Simulation summary

Within LAK on r2SCAN geometries, a Ga atom (bonded to 5 O; 3.38 Å from the defect) at an O vacancy (charge +2; the missing O was bonded to 3 In and 1 Zn; nearest metals In at 2.3 Å, In at 2.3 Å, Zn at 2.5 Å, In at 2.5 Å and Ga at 3.4 Å) in amorphous In-Ga-Zn oxide (In:Ga:Zn = 3:2:1) (remark: such values missed their lab check; a learned potential made the glass; includes a lasting rearrangement of the glass) is found to have a C_Q(⁷¹Ga) of -12.8 MHz.
A Ga atom (bonded to 4 O; 3.67 Å from the defect) at interstitial H (charge -1; as H on metal; nearest metals Ga at 1.7 Å, In at 2.0 Å, Ga at 2.6 Å, In at 3.6 Å and Ga at 3.7 Å) in amorphous In-Ga oxide (In:Ga = 3:1) was studied in DFT (r2SCAN) (remark: such values missed their lab check; a learned potential made the glass; usually not the lowest form at this charge), where its C_Q(⁷¹Ga) equals -20.2 MHz and its quadrupole asymmetry parameter η equals 0.59.
Within LAK on r2SCAN geometries, a Ga atom (bonded to 4 O; 3.78 Å from the defect) at interstitial H (charge -1; as H on metal; nearest metals Zn at 1.6 Å, Ga at 1.7 Å, Zn at 3.0 Å, Ga at 3.2 Å and In at 3.3 Å) in amorphous InGaZnO4 generated with a cooling rate of 3 K/ps (remark: such values missed their lab check; a learned potential made the glass; usually not the lowest form at this charge) is found to have a C_Q(⁷¹Ga) of -12.8 MHz.
A Ga atom (bonded to 6 O at 1.91 to 2.26 Å) in amorphous In-Ga-Zn oxide (In:Ga:Zn = 1:4:1) (defect-free, quenched sample 4) was studied in r2SCAN with semicore states (remark: such values missed their lab check; a learned potential made the glass), where its C_Q(⁷¹Ga) equals 17.9 MHz.
Within DFT (r2SCAN), a Ga atom (bonded to 4 O; 3.07 Å from the defect) at interstitial H (charge +1; as a hydroxyl; nearest metals Ga at 2.4 Å, In at 2.8 Å, Ga at 2.8 Å, In at 3.0 Å and Ga at 3.1 Å) in amorphous In-Ga oxide (In:Ga = 1:2) (remark: such values missed their lab check; a learned potential made the glass) is found to have a C_Q(⁷¹Ga) of -11.3 MHz and a quadrupole asymmetry parameter η of 0.85.
Within LAK on r2SCAN geometries, a Ga atom (bonded to 5 O; 3.78 Å from the defect) at interstitial H (charge +1; as a hydroxyl; nearest metals Ga at 2.4 Å, Zn at 2.6 Å, Zn at 2.7 Å, In at 2.7 Å and Ga at 3.0 Å) in amorphous multicomponent oxide with In, Ga and Zn cations in a mole ratio of 2:1:3 (remark: such values missed their lab check; a learned potential made the glass) is found to have a C_Q(⁷¹Ga) of 9.3 MHz.
Within HSE06 on r2SCAN geometries, a Ga atom (neighbours O at 1.83, 1.85 and 1.86 Å; H at 1.59 Å; nearest metal Ga at 2.87 Å; 1.59 Å from the defect) at an O vacancy holding two H (charge +2; as one H on metal and a hydroxyl; the missing O was bonded to 2 Ga and 1 Zn; nearest metals Ga at 1.7 Å, Zn at 2.0 Å, Ga at 2.5 Å, Zn at 2.9 Å and Ga at 3.1 Å) in Ga-Zn-O in the amorphous phase (Ga:Zn at. ratio 2:1) (remark: such values missed their lab check; a learned potential made the glass; includes a lasting rearrangement of the glass; the sign means little, as η is near 1) is found to have a C_Q(⁷¹Ga) of 10.1 MHz and a quadrupole asymmetry parameter η of 0.89.
A Ga atom (with a share of the trapped electrons; neighbours O at 1.85, 1.96 and 2.31 Å; nearest metal Zn at 2.47 Å; 2.63 Å from the defect) at an O vacancy holding one H (charge -1; as H on metal; the missing O was bonded to 2 Ga and 1 Zn; nearest metals Ga at 1.9 Å, Zn at 2.1 Å, Ga at 2.6 Å, Zn at 3.0 Å and Zn at 3.1 Å) in Ga-Zn-O in the amorphous phase (Ga:Zn at. ratio 1:1) was studied in LAK on r2SCAN geometries (remark: such values missed their lab check; a learned potential made the glass; metals trap two of the electrons), where its C_Q(⁷¹Ga) equals -40.8 MHz and its quadrupole asymmetry parameter η equals 0.83.
Within DFT (r2SCAN), a Ga atom (bonded to 4 O; to 5 O without the defect; 2.33 Å from the defect) at interstitial H (charge +1; as a hydroxyl; nearest metals Ga at 2.3 Å, Ga at 2.3 Å, Ga at 2.5 Å, Ga at 2.5 Å and Ga at 3.1 Å) in amorphous Ga2O3 (remark: such values missed their lab check; a learned potential made the glass; the sign means little, as η is near 1) is found to have a C_Q(⁷¹Ga) of -15.6 MHz and a quadrupole asymmetry parameter η of 0.93.
A Ga atom (bonded to 5 O; 3.26 Å from the defect) at interstitial H (charge +1; as a hydroxyl; nearest metals Ga at 2.5 Å, Ga at 2.6 Å, Ga at 2.6 Å, Ga at 2.7 Å and Ga at 3.3 Å) in Ga-Zn-O in the amorphous phase (Ga:Zn at. ratio 5:1) was studied in HSE06 on r2SCAN geometries (remark: such values missed their lab check; a learned potential made the glass; includes a lasting rearrangement of the glass), where its C_Q(⁷¹Ga) equals -16.7 MHz.
A Ga atom (bonded to 5 O at 1.88 to 2.10 Å) in amorphous In-Ga-Zn oxide (In:Ga:Zn = 2:3:1) (defect-free, quenched sample 4) was studied in LAK on r2SCAN geometries (remark: such values missed their lab check; a learned potential made the glass), where its C_Q(⁷¹Ga) equals 19.7 MHz.
A Ga atom (bonded to 4 O; 2.67 Å from the defect) at interstitial H (charge -1; as a hydroxyl; nearest metals Ga at 2.4 Å, Ga at 2.6 Å, Ga at 2.7 Å, Ga at 2.7 Å and Ga at 2.8 Å) in In-Ga-O in the amorphous phase (In:Ga at. ratio 1:5) was studied in HSE06 on r2SCAN geometries (remark: such values missed their lab check; a learned potential made the glass; metals trap two of the electrons, and in HSE06 such forms are almost never as stable as charge +1), where its C_Q(⁷¹Ga) equals -21.6 MHz.
Within r2SCAN with semicore states, a Ga atom (bonded to 4 O at 1.83 to 1.88 Å) in amorphous multicomponent oxide with In, Ga and Zn cations in a mole ratio of 1:3:6 (defect-free, melt-quenched sample 5) (remark: such values missed their lab check; a learned potential made the glass) is found to have a C_Q(⁷¹Ga) of -17.7 MHz.
Within DFT (r2SCAN), a Ga atom (bonded to 4 O; 1.65 Å from the defect) at an O vacancy (charge +2; the missing O was bonded to 2 In and 1 Ga; nearest metals Ga at 1.7 Å, In at 2.1 Å, In at 2.3 Å, In at 3.2 Å and Ga at 3.3 Å) in amorphous In-Ga-Zn oxide (In:Ga:Zn = 3:1:1) (remark: such values missed their lab check; a learned potential made the glass) is found to have a C_Q(⁷¹Ga) of 19.1 MHz and a quadrupole asymmetry parameter η of 0.58.
A Ga atom (with a share of the trapped electrons; neighbours O at 1.89, 1.91 and 1.93 Å; nearest metal Ga at 2.58 Å; 1.56 Å from the defect) at an O vacancy holding one H (charge -1; as H on metal; the missing O was bonded to 1 In and 2 Ga; nearest metals Ga at 1.6 Å, Ga at 1.6 Å, In at 2.3 Å, In at 3.4 Å and Ga at 3.6 Å) in In-Ga-O in the amorphous phase (In:Ga at. ratio 1:1) was studied in HSE06 on r2SCAN geometries (remark: such values missed their lab check; a learned potential made the glass; metals trap two of the electrons, and in HSE06 such forms are almost never as stable as charge +1), where its C_Q(⁷¹Ga) equals 26.1 MHz and its quadrupole asymmetry parameter η equals 0.59.
Within LAK on r2SCAN geometries, a Ga atom (bonded to 4 O at 1.81 to 1.90 Å) in Ga-Zn-O in the amorphous phase (Ga:Zn at. ratio 1:2) (defect-free, melt-quenched sample 6) (remark: such values missed their lab check; a learned potential made the glass) is found to have a C_Q(⁷¹Ga) of 16.6 MHz.
Within DFT (r2SCAN), a Ga atom (bonded to 4 O; 3.21 Å from the defect) at an O vacancy (charge 0; the missing O was bonded to 1 In and 2 Ga; nearest metals In at 1.5 Å, Ga at 1.9 Å, In at 3.2 Å, Ga at 3.2 Å and Ga at 3.4 Å) in In-Ga-O in the amorphous phase (In:Ga at. ratio 2:1) (remark: such values missed their lab check; a learned potential made the glass; includes a lasting rearrangement of the glass) is found to have a C_Q(⁷¹Ga) of 17.0 MHz and a quadrupole asymmetry parameter η of 0.82.
A Ga atom (bonded to 4 O; 3.07 Å from the defect) at an O vacancy (charge 0; the missing O was bonded to 1 In, 1 Ga and 1 Zn; nearest metals Ga at 1.7 Å, Zn at 1.7 Å, In at 2.9 Å, Ga at 3.1 Å and Ga at 3.2 Å) in amorphous multicomponent oxide with In, Ga and Zn cations in a mole ratio of 1:2:1 was studied in DFT (r2SCAN) (remark: such values missed their lab check; a learned potential made the glass; includes a lasting rearrangement of the glass; the sign means little, as η is near 1), where its C_Q(⁷¹Ga) equals 13.0 MHz and its quadrupole asymmetry parameter η equals 0.97.
A Ga atom (bonded to 4 O; 3.47 Å from the defect) at interstitial H (charge +1; as a hydroxyl; nearest metals Zn at 2.4 Å, Ga at 2.4 Å, Zn at 2.6 Å, In at 2.7 Å and Ga at 2.8 Å) in amorphous multicomponent oxide with In, Ga and Zn cations in a mole ratio of 1:1:4 was studied in LAK on r2SCAN geometries (remark: such values missed their lab check; a learned potential made the glass; includes a lasting rearrangement of the glass), where its C_Q(⁷¹Ga) equals 16.4 MHz.
A Ga atom (bonded to 4 O at 1.84 to 1.88 Å) in amorphous multicomponent oxide with In, Ga and Zn cations in a mole ratio of 5:1:3 (defect-free, melt-quenched sample 5) was studied in r2SCAN with semicore states (remark: such values missed their lab check; a learned potential made the glass), where its C_Q(⁷¹Ga) equals 9.7 MHz.
A Ga atom (bonded to 4 O at 1.82 to 1.91 Å) in amorphous multicomponent oxide with In, Ga and Zn cations in a mole ratio of 10:1:1 (defect-free, melt-quenched sample 7) was studied in r2SCAN with semicore states (remark: such values missed their lab check; a learned potential made the glass), where its C_Q(⁷¹Ga) equals 19.6 MHz.